Within ωB97X-D3(BJ), gaseous ZrCp(NH2)3⁺ (doublet, cation of: triamido(cyclopentadienyl)zirconium) is found to have a lowest Hirshfeld spin population (N$_α$ − N$_β$) of one amido ligand of 0.02 and a maximum Hirshfeld spin population (α − β) of one NH₂ fragment of 0.79. The etch reaction ScF3(s) + 2 HNMe2(g) → ScF(NMe2)2(g) + 2 HF(g) of bulk crystalline ScF$_3$ (Pm-3m) was studied in r²SCAN+rVV10, where its ΔE$_{rxn}$ per atom removed (overall reaction) equals 6.37 eV. Ir incorporated on the Hf sublattice in monoclinic HfO$_2$ (total magnetic moment 1 μB for q = -2 and 0 μB for q = -3) was studied in DD-r²SCAN (remark: one charge is never the lowest (negative U); such barriers missed their lab check, and real ones can be far lower), where its classical barrier for electron capture at charge state -2 (configuration-coordinate diagram) equals 0.14 eV and its Marcus barrier for electron capture in charge state -2 equals 0.19 eV. Within r²SCAN+rVV10, a gain peak (mostly the antisymmetric Si-O stretch of O bonded to two Si) in the infrared difference spectrum (after less before, reacting groups only, field normal to the surface, 20 cm-1 line width) of the step O-H* + Si(nPr)Cl3 → O-SiCl3* + C3H8 on (101) surface of α-cristobalite SiO$_2$ with 4.9 Q³ silanols/nm² (slab model with a cell area of 1.6 nm²) (remark: not checked against measurements; the product may have lower forms) is found to have an IR intensity gain per cell, expressed as a single line of equal peak height of 340 km/mol. a 3-atom Ir cluster on bare Si(100), with buckled dimers (p(2×2)) (lowest form found, including any reaction with the surface) was studied in rev-vdW-DF2 (remark: the same calculation in r2SCAN+rVV10 missed its lab check; an atom lies within the surface; includes the cost of raising sunken adatoms to the surface; it reacts with the surface, and a lower structure may well be missing), where its cluster binding energy per atom vs. separated adatoms on the surface (positive = bound) equals 1.16 eV. Within r²SCAN+rVV10//rev-vdW-DF2, scission of chemisorbed CH$_3$C(CH$_2$)CCH into adsorbed CH$_2$C(CH$_2$)CCH and adsorbed H on CsCl-type RuSi(110) with Ru/Si termination (remark: not checked against measurements) is found to have a reaction energy relative to isolated adsorbed species, without coadsorbate interactions of 0.84 eV. Within transition-state theory on r²SCAN+rVV10, the reaction AsH3(g) → AsH2* + H* (dissociative adsorption) at the two atoms of one dimer (bare Ge and bare Ge) on clean Si$_{0.75}$Ge$_{0.25}$(001)-(2×1) strained to Si (−1.0%) (2.36 nm² simulation cell) (remark: this method missed its lab check on barriers; one random arrangement of the alloy; the adsorbed state is at another site) is found to have a log10 of the rate constant in s⁻¹ from the adsorbed state at 400 °C of 6.8, a log10 of the rate constant in s⁻¹ from the adsorbed state at 600 °C of 8.1, a log10 of the rate constant in s⁻¹ from the adsorbed state at 800 °C of 9.0 and a log10 of the rate constant in s⁻¹ from the adsorbed state at 1000 °C of 9.5. Nb-doped SnO$_2$ (P42/mnm, 4.17% of Sn sites substituted, 1.1×10²¹ cm⁻³) (periodic charge-neutral doping, pristine r2SCAN lattice constants, SOC not included) was studied in TASK on r²SCAN geometries (remark: not checked against measurements; dopant states pin the Fermi level, so the carrier count is an estimate), where its conduction band velocity normalized to the undoped band's at the level one electron per dopant would reach (corrected for the dopant array's band folding) equals 0.95, its conduction-band unfolding weight at the nominal Fermi energy for one electron per impurity equals 95 %, its proportion of conduction-band wavefunction weight on Nb sites at E$_F$ assuming one electron per dopant equals 0.5 % and its projection of the pristine host conduction band onto the atom the dopant replaces, at the Fermi energy assuming one electron per dopant equals 2.3 %. Within PBEsol (partly with r²SCAN force constants) + T-matrix and Boltzmann transport, Se incorporated on the As sublattice in gallium arsenide GaAs (charge state +1, free-carrier scattering neglected, defect concentration 1 × 10²⁰ cm⁻³) (remark: the same calculation in r2SCAN missed its lab check on dopants that give free carriers) is found to have a mode-averaged phonon scattering rate at 0.5 THz due solely to defect-induced mass disorder of 4.6e-05 ns⁻¹, a mode-averaged phonon scattering rate at 1 THz due solely to defect-induced mass disorder of 0.00093 ns⁻¹, a mode-averaged phonon scattering rate at 1.5 THz due solely to defect-induced mass disorder of 0.0085 ns⁻¹, a mode-averaged phonon scattering rate at 2 THz due solely to defect-induced mass disorder of 0.059 ns⁻¹, a mode-averaged phonon scattering rate at 3 THz due solely to defect-induced mass disorder of 0.070 ns⁻¹ and a mode-averaged phonon scattering rate at 4 THz due solely to defect-induced mass disorder of 0.030 ns⁻¹. Within r²SCAN+rVV10, HNMe2 adsorbed on Ru(0001), with a quarter layer of O in hcp hollows (2×2) (molecular adsorption, coverage 0.99 nm⁻²) (remark: not checked against measurements) is found to have an energy of adsorption, negative when adsorption is favorable of -1.67 eV. gaseous As(CF3)3 (name: tris(trifluoromethyl)arsine) was studied in r²SCAN-D4//ωB97X-D3(BJ) (remark: this method's mean absolute error is over its lab check's limit), where its ionization energy without geometry relaxation equals 10.95 eV. Si_C near the 4H-SiC(11$\bar{2}$0)/SiO$_2$ interface (6.8 Å inside the 4H-SiC as measured from interface 2, site with 4 bonds to Si) was studied in HISS (remark: one site in one model; the same calculation in HSE06 missed its lab check), where its defect level (+1/0) above E$_V$ of 4H-SiC equals 0.42 eV. Within r²SCAN ΔSCF on r²SCAN+rVV10 geometries, an O atom (bonded to C; one of 4 alike) of intact adsorbed W(CO)6 on adsorbate-free Ir (111) facet (surface concentration Γ = 0.98 nm⁻²) (remark: its lab check passed, but had no case like this; at best metastable, as a reacted form is lower) is found to have a binding energy of the O 1s photoemission line (zero at the Fermi level, calibrated using one measured line) of 532.38 eV. a bilayer of WSSe (S-W-Se from the bottom) on MoSe2 midway between AbA BcB and AbA CaC stacking (sites labeled bottom to top, uppercase for anions and lowercase for cations, strained to the same lattice parameter) was studied in rev-vdW-DF2 (remark: not checked against measurements; sensitive to the choice of valence shells), where its relative stacking energy (AbA BcB set to zero) equals 19.95 meV per unit cell and its interlayer gap Δz between the interfacial atomic planes equals 3.203 angstrom. Within r²SCAN+rVV10, a freestanding ZrO$_2$ membrane with (011) faces and 12 cation layers, derived from the polar oIII polymorph (Pca2_1) (spontaneous polarization along c, (1×2) supercell, 1 O²⁻/76 Å² shifted from the − face to the + face) (remark: not checked against measurements) is found to have a surface energy per unit area (mean of both faces) of 1.79 J/m2, a ΔE$_{tot}$ w.r.t. the bulk P21/c phase of 387.2 meV per cation, an energy of the parent bulk crystal relative to the bulk monoclinic (P21/c) phase of 34.8 meV per cation and a vacuum level difference between the polar faces (positive minus negative) of -0.09 eV. Within PBE0-D3(BJ)/SMD//B3LYP-D4, Si-O bond breaking by HF(aq) in SiO$_2$ modeled as a Si(OH)$_3$-OSiH$_3$ cluster (associative attack at 1 molar etchant, with 3 more water molecules included explicitly) (remark: this method missed its lab check) is found to have a Gibbs free energy barrier at 25 °C (largest rise from the reactants or any preceding minimum) of 58.3 kJ mol⁻¹ and a log10 of the pseudo-first-order Eyring rate constant per bond in s⁻¹ at 25 °C and 1 mol/L etchant of 2.6. the gas-phase dissociative electron attachment e⁻ + MoOS → MoS⁻ + O was studied in CCSD(T)//ωB97X-D3(BJ) (remark: not checked against measurements; some of this molecule's thresholds have a large triples correction), where its thermodynamic threshold energy at 0 K equals 4.90 eV. I⁻ production by DEA to gas-phase MoCl$_2$I with MoCl$_2$ as the neutral fragment was studied in PBE0-D3(BJ)//ωB97X-D3(BJ) (remark: not checked against measurements), where its thermodynamic threshold energy at 0 K equals -0.30 eV. Within B2GP-PLYP-D3(BJ)//ωB97X-D3(BJ), the gas-phase dissociative electron attachment e⁻ + GeCl3(NC4H8) → GeCl3 + NC4H8⁻ (ligand: pyrrolidino) (remark: not checked against measurements) is found to have a thermodynamic threshold energy at 0 K of 2.63 eV. Within CCSD(T)//ωB97X-D3(BJ), the gas-phase oxidative addition Pt(CH3)2(CO) + SiH4 → PtH(SiH3)(CH3)2(CO) (remark: the same calculation in ωB97M-V missed its lab check on transition metals' reaction enthalpies; the bond is only partly broken in the product) is found to have a reaction enthalpy ΔH$_r$ (298 K) of -83.8 kJ mol⁻¹. An In atom (bonded to 5 O at 2.03 to 2.47 Å) in a-InGaZnO$_4$ (low density, 5.24 g/cc) (quenched sample no. 6, free of defects) was studied in r²SCAN (remark: such values missed their lab check, which had only other elements; a learned potential made the glass), where its ¹¹⁵In quadrupole coupling C_Q (eQV_zz/h) equals 226 MHz and its quadrupole asymmetry parameter η equals 0.64. B on C's site next to interstitial H in 3C-SiC (F-43m) (in its lowest form at each charge) was studied in r²SCAN (remark: not checked against measurements), where its lowest eigenvalue of the elastic dipole tensor in charge state +1, with the Fermi level at the VBM (positive for lattice expansion) equals 4.2 eV, its P$_2$ (principal elastic dipole components ordered P$_1$ ≤ P$_2$ ≤ P$_3$, positive = expansive), q = +1, E$_F$ = E$_{VBM}$ equals 8.1 eV and its largest principal value of the elastic dipole tensor in charge state +1 with the Fermi level at the VBM (positive for lattice expansion) equals 14.4 eV. the gas-phase dissociative ionization e⁻ + Mg(iPr-amd) → Mg + iPr-amd⁺ (rearranged) + 2 e⁻ (iPr-amd: N,N'-diisopropylacetamidinato) was studied in r²SCAN-D4//ωB97X-D3(BJ) (remark: not checked against measurements), where its thermodynamic threshold energy at 0 K equals 8.33 eV. Fe incorporated on the Ga sublattice in gallium nitride GaN was studied in r²SCAN with HSE06 band edges (remark: this method missed its lab check), where its lowest stable defect charge state equals -1 e. Within r²SCAN-D4//ωB97X-D3(BJ), the metathesis reaction Nb(CH$_3$O)$_5$ + SiH$_2$Cl$_2$ → Nb(CH$_3$O)$_4$Cl + SiH$_2$ClOCH$_3$ in the gas phase (remark: not checked against measurements; a lower saddle may exist) is found to have a 298 K enthalpy of the transition structure for elementary step 2 of 2 on the singlet PES relative to infinitely separated reactants of -35.5 kJ mol⁻¹. hexagonal La-Mg-Cu compound LaMg$_2$Cu$_9$ (P6$_3$/mmc) (r2SCAN-relaxed structure) was studied in PBEsol, where its product of bulk resistivity and electron mean free path for current along a, with constant mean free path equals 21.4 ×10⁻¹⁶ Ω m², its (ρ₀λ)_c, constant mean free path equals 11.0 ×10⁻¹⁶ Ω m² and its ρλ product (constant mean free path, from the direction-averaged conductivity) equals 16.3 ×10⁻¹⁶ Ω m². the isolated neutral As–Te diatomic system (lowest state found, referenced to the free atoms) was studied in scalar-relativistic Hartree-Fock (remark: not checked against measurements), where its V(r = 0.3 Å) equals 10222.3 eV, its V(r = 0.35 Å) equals 6930.9 eV, its V(r = 0.45 Å) equals 3440.0 eV, its V(r = 0.5 Å) equals 2484.4 eV, its V(r = 0.6 Å) equals 1405.3 eV and its V(r = 0.7 Å) equals 846.8 eV. the splitting of SiI$_3$OH* into SiI$_3$* and OH* on the tetragonal MoSi$_2$(112) surface with silicon as the outermost layer was studied in r²SCAN+rVV10//rev-vdW-DF2 (remark: not checked against measurements), where its reaction energy relative to isolated adsorbed species, without coadsorbate interactions equals -1.34 eV. the C$_2$H$_4$* + O* → CH$_2$CH* + OH* step on the (111) surface of Rh was studied in harmonic transition-state theory on RPBE//rev-vdW-DF2, where its log10 of the forward reaction rate per site in s⁻¹ at unit coverages and 200 °C equals -2.5, its log10 of the forward reaction rate per site in s⁻¹ at unit coverages and 300 °C equals 0.2, its log10 of the forward reaction rate per site in s⁻¹ at unit coverages and 400 °C equals 2.0 and its log10 k$_b$ (s⁻¹ per site, unit coverages) at 300 °C equals 3.6. Within PBEsol, substitutional N (N_Al) in the off-centre configuration in cubic Ir-Al compound IrAl (Pm$\bar{3}$m) (remark: not checked against measurements) is found to have a formation energy relative to the most stable N site in the extreme Ir-rich limit, where a native defect has zero formation energy of 2.66 eV, a formation energy relative to the most stable N site in the extreme Al-rich limit, where a native defect has zero formation energy of 2.99 eV and a relative formation energy of N (most stable site = 0) at chemical potentials midway between the two limits of 2.83 eV. Within binary-encounter-Bethe (BEB) theory on Hartree-Fock orbitals with an ωB97M-V threshold, gaseous InH3 (name: indium trihydride) (remark: not checked against measurements) is found to have a total electron impact ionisation cross-section at 100 eV of 5.33 Å², a total electron impact ionisation cross-section at 200 eV of 4.27 Å², a total electron impact ionisation cross-section at 500 eV of 2.61 Å² and a total electron impact ionisation cross-section at 1000 eV of 1.62 Å². Within PBEsol, Co hopping between interstitial positions in monoclinic ordered Hf$_{0.5}$Zr$_{0.5}$O$_2$ (Pc) (an ordered alloy, path: the lowest for long-range travel along one line, charge 0) (remark: a rival form or path lies close; the supercell may bias an open shell's anisotropy; not checked against measurements) is found to have a dE_m/dε for in-plane biaxial strain, (001) plane (ε > 0 in tension) of -84 meV/% and a slope of the hopping barrier versus tensile strain for uniaxial loading along [100] of -40 meV/%.